Relaxed structures from a DFT study of Co on Hf's site in HfSiO4 (I41/amd)

They can include metastable forms and reference structures, such as a clean host or a free molecule. Learned potentials proposed many of the starting structures, and made any amorphous part.

A periodic cell (CoHf29O120Si30, charge -3, net moment 2 μB), relaxed in HSE06:
180
Lattice="9.8718 3.2906 8.9562 3.2906 -9.8718 -8.9562 -3.2906 9.8718 -8.9562" pbc="T T T"
O -0.002 0.311 -16.512
Si 0 1.645 -15.665
O 1.234 -1.711 -15.218
O 1.213 1.645 -14.544
Hf 3.275 1.646 -14.184
O 3.291 -0.434 -13.764
O 0.005 3.736 -13.101
Si 3.293 -1.642 -12.686
Hf 0 1.645 -12.701
O 2.082 -4.941 -12.289
O 2.078 1.642 -12.253
O 4.5 1.629 -12.271
O 2.076 -1.624 -11.618
O 4.51 -1.618 -11.616
Si 3.291 -4.936 -11.187
Si 3.295 1.639 -11.188
Hf 0.004 4.938 -11.204
O -0.004 0.431 -10.776
O 6.59 0.425 -10.777
O 6.561 2.838 -10.796
O 0.004 2.859 -10.776
O 3.292 -3.661 -10.185
O 3.288 -6.078 -10.078
O 3.294 0.431 -10.108
O 3.289 2.852 -10.114
Hf 3.29 -1.661 -9.696
Si 0 1.645 -9.703
Si 6.582 1.643 -9.705
Hf 3.3 4.933 -9.705
O 1.209 -1.645 -9.29
O 5.373 -1.643 -9.286
O -1.208 4.935 -9.29
O 1.212 4.94 -9.295
O 5.301 4.937 -9.219
O 5.388 -4.918 -8.612
O 1.213 1.641 -8.628
O 5.363 1.647 -8.636
O 7.775 1.627 -8.612
O -1.193 8.21 -8.61
Hf 3.291 -5.033 -8.244
Si 6.581 -1.645 -8.208
Hf 3.294 1.638 -8.201
Si 0.004 4.942 -8.216
Si 6.584 4.936 -8.219
O 3.29 -2.872 -7.819
O 3.294 -0.444 -7.784
O 3.267 3.719 -7.786
O 3.261 6.154 -7.788
O 3.292 -6.892 -7.556
O 0.002 3.724 -7.151
O 6.599 -2.855 -7.131
O 6.563 -0.436 -7.131
O 6.583 3.728 -7.116
O 0.015 6.147 -7.133
O 6.588 6.145 -7.119
Hf 6.571 -4.942 -6.715
Si 3.294 -1.678 -6.729
Hf 0 1.645 -6.71
Hf 6.592 1.651 -6.715
Si 3.288 4.937 -6.718
Hf -0.016 8.232 -6.713
O 2.057 -4.87 -6.262
O 4.531 -4.869 -6.259
O 2.091 1.639 -6.301
O 4.507 1.646 -6.325
O 8.631 1.578 -6.259
O 2.079 8.235 -6.3
O 4.503 8.218 -6.3
O 2.081 -1.663 -5.651
O 4.507 -1.684 -5.65
O 8.655 -1.607 -5.65
O 2.079 4.935 -5.64
O 8.659 4.936 -5.588
O 4.504 4.956 -5.65
Si 3.294 -4.92 -5.226
Hf 6.581 -1.645 -5.224
Si 3.31 1.641 -5.223
Si 9.869 1.629 -5.226
Hf -0.001 4.925 -5.222
Hf 6.597 4.936 -5.228
Si 3.291 8.226 -5.224
O 0 0.431 -4.862
O 0 2.859 -4.862
O 6.598 -6.146 -4.797
O 6.618 -3.72 -4.798
O 6.545 0.429 -4.798
O 6.564 2.855 -4.797
O 0.02 7.013 -4.798
O 6.581 7.015 -4.808
O 9.799 -3.695 -4.188
O 3.363 0.405 -4.188
O 3.362 2.877 -4.186
O 3.289 -3.72 -4.125
O 9.873 0.43 -4.125
O 9.867 2.845 -4.145
O 3.282 7.014 -4.149
O 3.299 9.439 -4.149
Si 0 1.645 -3.754
Si 6.608 -4.933 -3.721
Hf 9.876 -1.654 -3.735
Hf 3.286 -1.636 -3.735
Si 6.554 1.643 -3.721
Hf 3.289 4.921 -3.737
Si 6.579 8.223 -3.729
O 5.372 -1.663 -3.317
O 1.208 -1.64 -3.332
O 7.791 -1.627 -3.317
O 1.21 4.925 -3.33
O 7.794 4.939 -3.297
O 5.372 4.952 -3.315
O 1.348 1.643 -2.906
O 5.376 -4.933 -2.663
O 7.786 1.642 -2.663
O 5.362 8.199 -2.66
O 7.796 8.205 -2.662
O 7.801 -4.937 -2.629
O 5.361 1.647 -2.629
Hf 9.939 -4.935 -2.198
Si 6.581 -1.645 -2.24
Hf 3.223 1.645 -2.198
Hf 9.868 1.643 -2.247
Si 6.577 4.942 -2.232
Hf 3.291 8.226 -2.241
O 3.287 -2.864 -1.813
O 9.851 -2.838 -1.837
O 3.312 -0.452 -1.837
O 9.875 -0.427 -1.813
O 3.311 3.743 -1.84
O 3.282 6.156 -1.821
O 6.578 -2.855 -1.162
O 6.584 -0.436 -1.162
O 6.583 3.729 -1.158
O 6.578 6.15 -1.152
O 6.579 10.242 -1.229
Co 0.004 1.645 -1.118
Si 3.293 -1.645 -0.744
Si 9.87 -1.646 -0.744
Hf 6.572 1.648 -0.749
Si 3.29 4.938 -0.749
Hf 6.582 8.242 -0.74
O 11.008 -4.939 -0.377
O 2.155 1.648 -0.376
O 4.571 1.644 -0.263
O 8.66 1.641 -0.339
O 4.499 8.224 -0.33
O 8.652 -1.653 0.328
O 4.511 -1.637 0.328
O 11.065 -1.628 0.346
O 4.509 4.934 0.32
O 8.659 4.941 0.328
Hf 6.581 -1.645 0.75
Si 3.288 1.645 0.737
Si 9.868 1.64 0.74
Hf 6.581 11.614 0.712
Hf 6.578 4.943 0.755
O 6.582 9.453 1.137
O 6.611 0.427 1.168
O 6.605 2.862 1.17
O 6.578 7.025 1.172
O 3.284 0.436 1.837
O 9.857 0.435 1.823
O 3.289 2.853 1.84
O 9.87 2.857 1.805
Hf 9.888 -1.651 2.244
Si 6.584 1.644 2.238
Si 6.578 8.259 2.228
O 5.365 4.935 2.631
O 7.781 4.942 2.655
O 5.368 1.625 3.306
O 7.793 1.646 3.316
O 7.791 8.245 3.305
Hf 9.872 1.656 3.734
Si 6.562 4.94 3.733
O 9.851 -0.432 4.158
O 6.51 3.704 4.77
Hf 6.583 1.661 5.219
O 8.662 1.656 5.626
O 8.523 4.938 6.05
Si 9.871 1.646 6.725
O 9.875 2.788 7.835

A periodic cell (CoHf29O120Si30, charge -2, net moment 3 μB), relaxed in HSE06:
180
Lattice="9.8718 3.2906 8.9562 3.2906 -9.8718 -8.9562 -3.2906 9.8718 -8.9562" pbc="T T T"
O -0.001 0.405 -16.662
Si -0.001 1.652 -15.665
O 1.219 -1.662 -15.239
O 1.209 1.619 -14.555
Hf 3.276 1.643 -14.184
O 3.294 -0.438 -13.763
O 0.004 3.732 -13.108
Si 3.29 -1.649 -12.685
Hf -0.001 1.643 -12.696
O 2.084 -4.961 -12.275
O 2.079 1.642 -12.258
O 4.502 1.632 -12.271
O 2.075 -1.639 -11.614
O 4.505 -1.638 -11.612
Si 3.291 -4.98 -11.173
Si 3.295 1.635 -11.19
Hf 0.008 4.939 -11.2
O -0.005 0.432 -10.776
O 6.585 0.428 -10.778
O 6.572 2.845 -10.789
O 0.003 2.86 -10.779
O 3.291 -3.71 -10.157
O 3.29 -6.142 -10.068
O 3.293 0.425 -10.112
O 3.294 2.849 -10.114
Co 3.29 -8.317 -9.799
Hf 3.287 -1.672 -9.699
Si -0.001 1.647 -9.704
Si 6.582 1.644 -9.704
Hf 3.314 4.932 -9.705
O 1.203 -1.65 -9.292
O 5.372 -1.645 -9.286
O -1.204 4.938 -9.289
O 1.22 4.939 -9.291
O 5.358 4.937 -9.255
O 5.384 -4.919 -8.613
O 1.212 1.644 -8.629
O 5.367 1.646 -8.63
O 7.782 1.633 -8.618
O -1.201 8.216 -8.615
Hf 3.291 -5.004 -8.229
Si 6.582 -1.643 -8.208
Hf 3.293 1.636 -8.207
Si 0.009 4.942 -8.213
Si 6.618 4.94 -8.224
O 3.289 -2.864 -7.815
O 3.291 -0.441 -7.789
O 3.286 3.721 -7.792
O 3.284 6.149 -7.792
O 3.291 -6.889 -7.568
O 6.595 -2.852 -7.129
O 6.572 -0.432 -7.131
O 0.004 3.726 -7.145
O 6.597 3.729 -7.13
O 0.011 6.149 -7.132
O 6.6 6.146 -7.125
Hf 6.571 -4.938 -6.715
Si 3.292 -1.668 -6.726
Hf 0 1.645 -6.717
Hf 6.587 1.653 -6.717
Si 3.294 4.935 -6.718
Hf -0.01 8.231 -6.715
O 2.06 -4.868 -6.268
O 4.525 -4.867 -6.267
O 2.086 1.642 -6.306
O 4.505 1.646 -6.313
O 8.647 1.628 -6.282
O 2.078 8.229 -6.301
O 4.502 8.222 -6.301
O 2.079 -1.66 -5.648
O 4.504 -1.667 -5.646
O 8.66 -1.623 -5.644
O 2.081 4.937 -5.642
O 4.506 4.943 -5.645
O 8.661 4.91 -5.599
Si 3.293 -4.918 -5.225
Hf 6.582 -1.645 -5.224
Si 3.299 1.643 -5.224
Si 9.869 1.64 -5.223
Hf 0.001 4.924 -5.217
Hf 6.594 4.936 -5.228
Si 3.291 8.226 -5.224
O -0.001 0.429 -4.854
O 6.592 -6.148 -4.801
O 6.611 -3.721 -4.798
O 6.561 0.433 -4.804
O 0 2.851 -4.85
O 6.564 2.857 -4.803
O 0.006 7.01 -4.802
O 6.583 7.015 -4.806
O 9.842 -3.711 -4.167
O 3.322 0.418 -4.17
O 3.319 2.866 -4.167
O 3.293 -3.721 -4.124
O 9.872 0.43 -4.14
O 9.866 2.845 -4.135
O 3.286 7.014 -4.148
O 3.294 9.438 -4.148
Si -0.001 1.638 -3.752
Si 6.605 -4.936 -3.723
Hf 9.879 -1.652 -3.731
Hf 3.286 -1.639 -3.732
Si 6.557 1.645 -3.724
Hf 3.287 4.926 -3.732
Si 6.581 8.226 -3.729
O 5.371 -1.655 -3.317
O 1.208 -1.644 -3.328
O 7.792 -1.633 -3.317
O 1.208 4.91 -3.319
O 5.369 4.948 -3.315
O 7.792 4.939 -3.302
O 1.27 1.632 -2.787
O 5.381 -4.936 -2.657
O 7.781 1.644 -2.658
O 5.367 8.213 -2.655
O 7.796 8.218 -2.657
O 7.807 -4.94 -2.638
O 5.355 1.646 -2.64
Hf 9.935 -4.933 -2.214
Si 6.582 -1.646 -2.24
Hf 3.226 1.648 -2.214
Hf 9.863 1.643 -2.243
Si 6.576 4.943 -2.234
Hf 3.291 8.226 -2.239
O 3.291 -2.86 -1.815
O 9.856 -2.843 -1.832
O 3.299 -0.444 -1.831
O 9.872 -0.429 -1.82
O 3.305 3.739 -1.833
O 3.286 6.154 -1.821
O 6.582 -2.856 -1.162
O 6.578 -0.435 -1.162
O 6.577 3.729 -1.159
O 6.578 6.153 -1.155
O 6.58 10.277 -1.194
Si 3.291 -1.643 -0.744
Si 9.87 -1.644 -0.744
Hf 6.556 1.648 -0.75
Si 3.29 4.939 -0.746
Hf 6.585 8.243 -0.74
O 11.073 -4.921 -0.368
O 2.088 1.662 -0.368
O 4.512 1.646 -0.3
O 8.65 1.641 -0.338
O 4.502 8.228 -0.329
O 4.507 -1.64 0.33
O 8.652 -1.648 0.328
O 11.068 -1.629 0.343
O 4.507 4.937 0.326
O 8.658 4.941 0.327
Hf 6.581 -1.646 0.748
Si 3.253 1.649 0.732
Si 9.861 1.64 0.739
Hf 6.581 11.591 0.727
Hf 6.577 4.944 0.751
O 6.585 0.432 1.162
O 6.583 2.86 1.163
O 6.582 7.027 1.168
O 6.584 9.455 1.152
O 3.272 0.437 1.826
O 9.854 0.435 1.823
O 3.272 2.855 1.833
O 9.867 2.857 1.806
Hf 9.885 -1.647 2.242
Si 6.575 1.645 2.236
Si 6.582 8.252 2.233
O 5.366 4.938 2.643
O 7.784 4.939 2.65
O 5.363 1.635 3.31
O 7.788 1.646 3.311
O 7.795 8.24 3.312
Hf 9.87 1.65 3.728
Si 6.572 4.938 3.732
O 9.854 -0.432 4.155
O 6.548 3.713 4.787
Hf 6.581 1.655 5.221
O 8.66 1.65 5.629
O 8.601 4.923 6.169
Si 9.87 1.651 6.72
O 9.872 2.816 7.819

A periodic cell (CoHf29O120Si30, net moment 5 μB), relaxed in HSE06:
180
Lattice="9.8718 3.2906 8.9562 3.2906 -9.8718 -8.9562 -3.2906 9.8718 -8.9562" pbc="T T T"
O 0.005 0.435 -16.703
Si 0.006 1.647 -15.637
O 1.216 -1.642 -15.252
O 1.218 1.646 -14.565
Hf 3.295 1.642 -14.171
O 3.297 -0.44 -13.757
O -0.002 3.73 -13.099
Si 3.29 -1.656 -12.683
Hf 0.001 1.648 -12.676
O 2.082 -5.003 -12.267
O 2.085 1.641 -12.26
O 4.508 1.642 -12.27
O 2.079 -1.662 -11.606
O 4.501 -1.663 -11.605
Si 3.291 -5.039 -11.175
Si 3.299 1.634 -11.188
Hf -0.004 4.944 -11.197
O -0.002 0.432 -10.78
O 6.586 0.432 -10.783
O 0 2.861 -10.78
O 6.556 2.852 -10.785
O 3.274 -6.25 -10.086
O 3.29 -3.794 -10.121
O 3.298 0.417 -10.116
O 3.299 2.849 -10.112
Hf 3.288 -1.68 -9.707
Si -0.001 1.647 -9.71
Si 6.58 1.644 -9.704
Hf 3.289 4.933 -9.688
Co 3.387 -8.233 -9.459
O 1.207 -1.662 -9.295
O 5.369 -1.654 -9.287
O 1.213 4.943 -9.289
O 5.4 4.936 -9.277
O -1.212 4.95 -9.292
O 5.371 -4.944 -8.621
O 1.213 1.644 -8.635
O 5.371 1.641 -8.623
O 7.791 1.643 -8.628
O -1.205 8.234 -8.62
Hf 3.287 -4.967 -8.221
Si 6.581 -1.645 -8.208
Hf 3.298 1.632 -8.212
Si -0.001 4.946 -8.214
Si 6.668 4.936 -8.244
O 3.291 -2.872 -7.806
O 3.287 -0.448 -7.8
O 3.291 3.723 -7.797
O 3.294 6.146 -7.798
O 3.296 -7.015 -7.747
O 6.637 3.729 -7.153
O 6.634 6.143 -7.151
O 6.584 -2.857 -7.13
O 6.579 -0.432 -7.132
O 0 3.73 -7.146
O 0.002 6.152 -7.132
Hf 0.006 1.645 -6.757
Hf 6.576 -4.937 -6.715
Si 3.291 -1.661 -6.724
Hf 6.588 1.651 -6.721
Si 3.296 4.935 -6.718
Hf -0.002 8.229 -6.716
O 2.077 -4.935 -6.301
O 4.504 -4.934 -6.296
O 2.085 1.644 -6.316
O 4.505 1.647 -6.305
O 8.66 1.647 -6.3
O 2.08 8.226 -6.3
O 4.503 8.221 -6.302
O 2.078 -1.663 -5.646
O 4.5 -1.651 -5.643
O 8.661 -1.63 -5.644
O 2.083 4.942 -5.64
O 4.511 4.934 -5.649
O 8.666 4.937 -5.609
Si 3.288 -4.933 -5.224
Hf 6.58 -1.64 -5.224
Si 3.292 1.646 -5.23
Si 9.873 1.648 -5.225
Hf 0.003 4.937 -5.224
Hf 6.586 4.937 -5.231
Si 3.292 8.223 -5.224
O 0.041 0.426 -4.868
O 6.584 -6.148 -4.802
O 6.582 -3.723 -4.803
O 6.572 0.439 -4.808
O 0.023 2.854 -4.85
O 6.57 2.862 -4.813
O 0 7.005 -4.803
O 6.576 7.017 -4.811
O 3.278 0.436 -4.152
O 3.281 2.857 -4.152
O 3.285 -3.721 -4.145
O 9.843 -3.71 -4.148
O 9.873 0.436 -4.146
O 9.872 2.856 -4.142
O 3.29 7.013 -4.145
O 3.294 9.437 -4.147
Si 0.079 1.632 -3.808
Si 6.569 -4.935 -3.729
Hf 3.286 -1.64 -3.731
Hf 9.872 -1.64 -3.733
Si 6.564 1.651 -3.731
Hf 3.288 4.931 -3.729
Si 6.578 8.23 -3.732
O 1.209 -1.593 -3.311
O 5.367 -1.643 -3.317
O 7.79 -1.641 -3.318
O 1.209 4.884 -3.308
O 5.366 4.943 -3.318
O 7.789 4.942 -3.31
O 1.179 1.654 -2.676
O 5.353 1.651 -2.65
O 7.779 1.652 -2.656
O 5.368 8.238 -2.653
O 7.788 8.237 -2.653
O 5.364 -4.936 -2.649
O 7.778 -4.943 -2.642
Hf 9.813 -4.93 -2.206
Si 6.579 -1.644 -2.239
Hf 3.257 1.647 -2.227
Hf 9.863 1.642 -2.243
Si 6.575 4.949 -2.237
Hf 3.29 8.221 -2.235
O 3.288 -2.851 -1.825
O 9.859 -2.856 -1.826
O 3.295 -0.43 -1.824
O 9.871 -0.437 -1.829
O 3.295 3.725 -1.823
O 3.289 6.145 -1.822
O 6.585 -2.859 -1.163
O 6.577 -0.432 -1.16
O 6.573 3.736 -1.159
O 6.575 6.164 -1.161
O 6.584 10.367 -1.166
Hf 6.58 8.259 -0.751
Si 3.291 -1.639 -0.746
Si 9.869 -1.645 -0.748
Hf 6.565 1.652 -0.749
Si 3.289 4.934 -0.744
O 11.136 -4.933 -0.42
O 2.062 1.645 -0.344
O 4.482 1.649 -0.326
O 8.653 1.636 -0.34
O 4.501 8.234 -0.331
O 4.504 -1.644 0.331
O 8.657 -1.646 0.33
O 11.078 -1.643 0.33
O 4.5 4.939 0.336
O 8.659 4.94 0.322
Hf 6.58 -1.642 0.747
Si 3.265 1.647 0.748
Si 9.865 1.634 0.736
Hf 6.577 4.948 0.742
Hf 6.581 11.546 0.735
O 6.574 0.439 1.165
O 6.585 2.864 1.161
O 6.581 7.028 1.16
O 6.584 9.452 1.151
O 3.283 0.438 1.832
O 9.867 0.427 1.82
O 3.278 2.856 1.831
O 9.867 2.85 1.803
Hf 9.876 -1.653 2.232
Si 6.584 1.653 2.239
Si 6.582 8.243 2.234
O 5.372 4.93 2.659
O 7.8 4.954 2.651
O 7.797 1.646 3.318
O 5.378 1.664 3.325
O 7.794 8.236 3.315
Hf 9.876 1.632 3.726
Si 6.589 4.958 3.726
O 9.87 -0.43 4.15
O 6.622 3.745 4.817
Hf 6.592 1.637 5.23
O 8.667 1.699 5.648
O 8.553 4.8 6.042
Si 9.876 1.742 6.74
O 9.874 2.944 7.839

A periodic cell (CoHf29O120Si30, charge +1, net moment 6 μB), relaxed in HSE06:
180
Lattice="9.8718 3.2906 8.9562 3.2906 -9.8718 -8.9562 -3.2906 9.8718 -8.9562" pbc="T T T"
O 0.006 0.461 -16.761
Si 0.003 1.637 -15.644
O 1.21 -1.642 -15.25
O 1.214 1.626 -14.573
Hf 3.285 1.645 -14.175
O 3.299 -0.442 -13.762
O -0.003 3.729 -13.105
Si 3.291 -1.655 -12.684
Hf -0.002 1.647 -12.677
O 2.085 -4.998 -12.259
O 2.08 1.645 -12.264
O 4.501 1.645 -12.275
O 2.079 -1.655 -11.609
O 4.502 -1.658 -11.605
Si 3.295 -5 -11.178
Si 3.292 1.642 -11.191
Hf 0 4.941 -11.194
O -0.002 0.432 -10.781
O 6.585 0.431 -10.783
O -0.003 2.861 -10.783
O 6.561 2.853 -10.798
O 3.279 -6.215 -10.076
O 3.293 -3.772 -10.114
O 3.301 0.428 -10.116
O 3.306 2.854 -10.113
Hf 3.292 -1.659 -9.711
Si 0 1.647 -9.711
Si 6.59 1.649 -9.713
Hf 3.291 4.934 -9.686
Co 3.377 -8.028 -9.421
O 1.209 -1.658 -9.299
O 5.373 -1.647 -9.287
O -1.213 4.944 -9.29
O 1.214 4.943 -9.286
O 5.42 4.933 -9.283
O 7.843 1.689 -8.679
O -1.245 8.268 -8.654
O 5.366 -4.938 -8.618
O 1.215 1.649 -8.637
O 5.398 1.643 -8.615
Hf 3.289 -4.913 -8.191
Si 6.587 -1.64 -8.21
Hf 3.3 1.643 -8.215
Si 0 4.947 -8.212
Si 6.683 4.933 -8.246
O 3.295 -2.847 -7.802
O 3.292 -0.431 -7.8
O 3.299 3.726 -7.799
O 3.297 6.146 -7.799
O 3.289 -6.972 -7.703
O 6.648 3.724 -7.157
O 6.646 6.14 -7.155
O 6.585 -2.848 -7.128
O 6.603 -0.419 -7.143
O 0.004 3.734 -7.139
O -0.012 6.161 -7.137
Hf 0.008 1.649 -6.759
Hf 6.579 -4.933 -6.713
Si 3.295 -1.638 -6.72
Hf 6.576 1.656 -6.713
Si 3.299 4.936 -6.718
Hf 0.011 8.234 -6.708
O 2.077 -4.907 -6.294
O 4.504 -4.909 -6.291
O 2.085 1.648 -6.32
O 8.667 1.645 -6.301
O 4.505 1.651 -6.3
O 2.081 8.221 -6.301
O 4.504 8.221 -6.305
O 2.081 -1.654 -5.645
O 4.506 -1.635 -5.642
O 8.665 -1.641 -5.639
O 2.085 4.943 -5.641
O 4.514 4.931 -5.649
O 8.666 4.915 -5.616
Si 3.289 -4.925 -5.218
Hf 6.591 -1.641 -5.226
Si 3.287 1.648 -5.229
Si 9.872 1.645 -5.209
Hf 0.007 4.933 -5.223
Hf 6.588 4.933 -5.233
Si 3.295 8.219 -5.226
O 0.047 0.405 -4.864
O 6.578 -6.147 -4.804
O 6.584 -3.721 -4.803
O 6.573 0.438 -4.812
O 0.025 2.843 -4.842
O 6.569 2.856 -4.816
O 0 7.005 -4.804
O 6.58 7.013 -4.818
O 3.265 0.437 -4.151
O 3.29 -3.717 -4.136
O 9.84 -3.715 -4.146
O 9.873 0.429 -4.144
O 3.27 2.856 -4.147
O 9.868 2.853 -4.137
O 3.293 7.011 -4.145
O 3.289 9.434 -4.15
Si 0.071 1.613 -3.807
Si 6.566 -4.934 -3.73
Hf 3.314 -1.64 -3.734
Hf 9.874 -1.645 -3.726
Si 6.561 1.647 -3.73
Hf 3.292 4.933 -3.729
Si 6.58 8.221 -3.737
O 1.221 -1.637 -3.307
O 5.374 -1.644 -3.317
O 7.795 -1.643 -3.315
O 1.212 4.894 -3.305
O 5.366 4.933 -3.319
O 7.788 4.936 -3.315
O 1.152 1.641 -2.65
O 5.347 1.646 -2.654
O 7.775 1.646 -2.656
O 5.372 8.232 -2.654
O 7.787 8.233 -2.653
O 5.365 -4.935 -2.646
O 7.778 -4.945 -2.645
Hf 9.806 -4.928 -2.217
Si 6.585 -1.647 -2.237
Hf 9.862 1.642 -2.24
Hf 3.252 1.652 -2.231
Si 6.575 4.932 -2.242
Hf 3.29 8.218 -2.236
O 3.289 -2.85 -1.82
O 9.874 -2.86 -1.821
O 3.284 -0.428 -1.83
O 9.874 -0.439 -1.827
O 3.283 3.724 -1.819
O 3.291 6.145 -1.821
O 6.586 -2.861 -1.161
O 6.571 -0.438 -1.158
O 6.572 3.724 -1.16
O 6.576 6.145 -1.162
O 6.582 10.331 -1.142
Hf 6.559 1.643 -0.751
Si 3.284 -1.635 -0.749
Si 9.874 -1.645 -0.745
Si 3.286 4.935 -0.741
Hf 6.582 8.207 -0.746
O 11.168 -4.936 -0.417
O 4.466 1.647 -0.333
O 8.649 1.632 -0.344
O 2.039 1.651 -0.334
O 4.508 8.229 -0.332
O 4.485 -1.643 0.339
O 8.661 -1.65 0.33
O 11.085 -1.64 0.333
O 4.499 4.938 0.337
O 8.661 4.939 0.323
Hf 6.58 -1.645 0.744
Si 9.864 1.634 0.725
Si 3.256 1.65 0.749
Hf 6.577 4.93 0.742
Hf 6.589 11.503 0.808
O 6.564 0.433 1.161
O 6.577 2.856 1.157
O 6.583 7.015 1.16
O 6.59 9.438 1.17
O 3.275 0.437 1.828
O 9.868 0.428 1.813
O 9.866 2.848 1.797
O 3.271 2.858 1.832
Hf 9.875 -1.66 2.23
Si 6.576 1.647 2.235
Si 6.588 8.221 2.245
O 5.374 4.924 2.659
O 7.804 4.95 2.651
O 7.792 1.642 3.309
O 5.371 1.66 3.323
O 7.799 8.22 3.323
Hf 9.874 1.625 3.677
Si 6.593 4.958 3.724
O 9.871 -0.43 4.15
O 6.632 3.74 4.812
Hf 6.561 1.627 5.218
O 8.647 1.637 5.637
O 8.539 4.761 6.033
Si 9.865 1.572 6.665
O 9.851 2.926 7.726

A periodic cell (CoHf29O120Si30, net moment 5 μB), relaxed in HSE06:
180
Lattice="9.8718 3.2906 8.9562 3.2906 -9.8718 -8.9562 -3.2906 9.8718 -8.9562" pbc="T T T"
O 0.006 0.434 -16.704
Si 0.006 1.646 -15.639
O 1.216 -1.643 -15.254
O 1.218 1.646 -14.567
Hf 3.295 1.642 -14.173
O 3.298 -0.441 -13.759
O -0.002 3.729 -13.101
Si 3.291 -1.657 -12.685
Hf 0.001 1.647 -12.678
O 2.082 -5.004 -12.269
O 2.085 1.64 -12.262
O 4.509 1.642 -12.272
O 2.079 -1.663 -11.609
O 4.501 -1.664 -11.607
Si 3.291 -5.04 -11.177
Si 3.299 1.634 -11.19
Hf -0.004 4.943 -11.199
O -0.001 0.431 -10.782
O 6.586 0.431 -10.785
O 0 2.861 -10.782
O 6.557 2.851 -10.787
O 3.275 -6.251 -10.088
O 3.291 -3.795 -10.123
O 3.299 0.417 -10.118
O 3.299 2.848 -10.114
Hf 3.288 -1.681 -9.709
Si 0 1.646 -9.712
Si 6.58 1.643 -9.706
Hf 3.289 4.932 -9.691
Co 3.387 -8.234 -9.461
O 1.207 -1.663 -9.297
O 5.37 -1.655 -9.289
O -1.212 4.95 -9.294
O 1.213 4.942 -9.291
O 5.401 4.935 -9.28
O 5.371 -4.945 -8.623
O 1.213 1.644 -8.638
O 5.371 1.64 -8.625
O 7.791 1.643 -8.63
O -1.205 8.233 -8.622
Hf 3.287 -4.968 -8.223
Si 6.581 -1.646 -8.21
Hf 3.298 1.632 -8.214
Si -0.001 4.945 -8.216
Si 6.668 4.935 -8.246
O 3.292 -2.873 -7.808
O 3.287 -0.449 -7.802
O 3.291 3.723 -7.799
O 3.294 6.145 -7.8
O 3.296 -7.016 -7.75
O 6.637 3.728 -7.155
O 6.635 6.142 -7.154
O 6.585 -2.857 -7.132
O 6.579 -0.433 -7.134
O 0 3.729 -7.148
O 0.003 6.151 -7.134
Hf 0.006 1.644 -6.759
Hf 6.576 -4.938 -6.717
Si 3.291 -1.662 -6.726
Hf 6.588 1.65 -6.723
Si 3.296 4.934 -6.721
Hf -0.002 8.228 -6.718
O 2.077 -4.936 -6.303
O 4.504 -4.935 -6.298
O 2.085 1.643 -6.318
O 4.506 1.646 -6.307
O 8.661 1.646 -6.302
O 2.08 8.225 -6.302
O 4.504 8.221 -6.304
O 4.512 4.933 -5.651
O 2.078 -1.663 -5.648
O 4.5 -1.651 -5.645
O 8.661 -1.631 -5.646
O 2.084 4.941 -5.642
O 8.667 4.936 -5.611
Si 3.289 -4.934 -5.226
Hf 6.581 -1.64 -5.226
Si 3.293 1.645 -5.232
Si 9.873 1.648 -5.227
Hf 0.003 4.936 -5.226
Hf 6.587 4.936 -5.233
Si 3.292 8.223 -5.226
O 0.041 0.425 -4.87
O 0.023 2.853 -4.852
O 6.584 -6.149 -4.804
O 6.582 -3.724 -4.806
O 6.572 0.438 -4.81
O 6.57 2.861 -4.815
O 0 7.004 -4.805
O 6.577 7.017 -4.813
O 9.843 -3.711 -4.15
O 3.278 0.435 -4.154
O 3.282 2.856 -4.154
O 3.285 -3.722 -4.147
O 9.873 0.436 -4.148
O 9.872 2.856 -4.144
O 3.29 7.013 -4.147
O 3.294 9.437 -4.149
Si 0.079 1.631 -3.81
Si 6.569 -4.936 -3.732
Hf 3.287 -1.641 -3.733
Hf 9.873 -1.641 -3.735
Si 6.564 1.651 -3.733
Hf 3.288 4.931 -3.731
Si 6.578 8.229 -3.734
O 1.21 -1.594 -3.313
O 5.368 -1.644 -3.319
O 7.79 -1.642 -3.32
O 1.209 4.883 -3.311
O 5.366 4.942 -3.321
O 7.789 4.942 -3.312
O 5.364 -4.936 -2.651
O 1.179 1.653 -2.679
O 5.353 1.651 -2.653
O 7.779 1.651 -2.658
O 5.368 8.237 -2.655
O 7.788 8.237 -2.655
O 7.778 -4.944 -2.644
Hf 9.813 -4.931 -2.208
Si 6.579 -1.644 -2.241
Hf 3.257 1.646 -2.229
Hf 9.864 1.642 -2.245
Si 6.575 4.948 -2.239
Hf 3.29 8.221 -2.237
O 3.288 -2.851 -1.827
O 9.859 -2.857 -1.828
O 3.295 -0.431 -1.826
O 9.872 -0.438 -1.831
O 3.296 3.724 -1.825
O 3.289 6.145 -1.824
O 6.585 -2.859 -1.165
O 6.577 -0.433 -1.162
O 6.573 3.736 -1.161
O 6.576 6.163 -1.163
O 6.584 10.366 -1.168
Hf 6.566 1.651 -0.751
Hf 6.58 8.258 -0.753
Si 3.292 -1.64 -0.748
Si 9.869 -1.646 -0.75
Si 3.289 4.933 -0.746
O 11.136 -4.934 -0.423
O 2.062 1.644 -0.346
O 4.483 1.648 -0.328
O 8.653 1.635 -0.342
O 4.502 8.233 -0.334
O 4.505 -1.644 0.329
O 8.658 -1.647 0.328
O 11.078 -1.644 0.328
O 4.501 4.938 0.333
O 8.66 4.939 0.32
Hf 6.58 -1.642 0.745
Si 3.265 1.646 0.746
Si 9.866 1.633 0.734
Hf 6.577 4.947 0.739
Hf 6.582 11.545 0.733
O 6.585 9.451 1.149
O 6.574 0.439 1.163
O 6.585 2.863 1.159
O 6.581 7.027 1.157
O 3.283 0.437 1.83
O 9.867 0.426 1.818
O 9.867 2.85 1.801
O 3.278 2.856 1.829
Hf 9.876 -1.654 2.23
Si 6.584 1.653 2.237
Si 6.582 8.242 2.232
O 7.8 4.953 2.649
O 5.372 4.929 2.657
O 7.797 1.645 3.316
O 5.378 1.664 3.323
O 7.794 8.235 3.312
Hf 9.877 1.631 3.724
Si 6.589 4.958 3.724
O 9.871 -0.431 4.148
O 6.623 3.745 4.815
Hf 6.592 1.636 5.228
O 8.667 1.698 5.646
O 8.553 4.799 6.04
Si 9.876 1.741 6.738
O 9.874 2.943 7.838
